DFT results

| Formula | System | Theory | Remark | E(2 OH) − E(intact molecule) [eV] |
|---|---|---|---|---|
| extra H₂O molecule, whole or dissociated into two OH groups, in amorphous In-Ga oxide (In:Ga = 1:5) | at a site beside a void where it rests at charge 0 as two hydroxyls, with O bonded to Ga at 1.94 Å, In at 2.18 Å, In at 2.62 Å, and O bonded to Ga at 2.06 Å, In at 2.15 Å | HISS | a learned potential made the glass; not checked against measurements, and a related check on crystals missed; one site in one model; includes a lasting rearrangement of the glass | -0.36 |
| extra H₂O molecule, whole or dissociated into two OH groups, in amorphous In-Zn oxide (In:Zn = 2:1) | averaged over sites lining the voids | r2SCAN meta-GGA | a learned potential made the glass; not checked against measurements, and a related check on crystals missed | -0.61 |